DFT results

Q: What does r²SCAN+rVV10 on r²SCAN geometries give for brittle cleavage along a (10-10) sheet of Ru solutes occupying Ta lattice sites in TaN (space group P-6m2) (WC prototype, Ru coverage 2.95 nm⁻², i.e. 1 Ru per 4 primitive in-plane cells, charge-neutral supercell, cut through an interplanar gap of 1.70 Å, one face N-terminated and the other Ta-terminated) (remark: not checked against measurements; r2SCAN probably overstates the clean faces' magnetism; the clean faces are a reconstruction, which may need heat to form)?
A: The change in the relaxed work of separation per Ru atom (its segregation energy from the crystal to the new surface, negative if it embrittles) is -0.74 eV, the relative change in the relaxed work of separation (from the pure crystal's) is -7.1 % and the relaxed work of separation (both faces together) is 4.59 J/m².